DFT results

With r2SCAN, we obtain for Y2CoB10 (space group Pbam) a mean Bader charge (Y) of 1.93 e, a mean Bader charge (Co) of -0.02 e and a mean Bader charge (B) of -0.38 e.